Calculated properties

* Hf3SiO8 [No. 215]: DFT-r2SCAN shear modulus 99 GPa, elastic modulus (E) 263 GPa
* Ca6HfS8 [Fm-3m]: DFT-r2SCAN shear modulus 38 GPa, elastic modulus (E) 92 GPa